DFT-HSE06 run on wurtzite BeO in P63mc, B on Be's site (remark: B_Be(-4) can rearrange into a lower defect; B_Be(-4) may not be converged; shallow levels aren't counted) finished: lowest stable charge = -4 e
r²SCAN with HSE06 band edges run on half-Heusler ScNiSb finished: p type limit above valence band = -1.27 eV, n type limit below conduction band = -0.84 eV
r²SCAN with HSE06 band edges run on perovskite YGaO3, magnesium-on-yttrium substitution finished: transition level above valence band (0/-1) = 1.05 eV, transition level below conduction band (0/-1) = 4.76 eV
r²SCAN with HSE06 band edges run on Rb2NaHoF6 in I4/m, F vacancy, site 4e at 0 0 0.26, in the growth that favours it most finished: formation energy with Fermi level in mid gap = -1.60 eV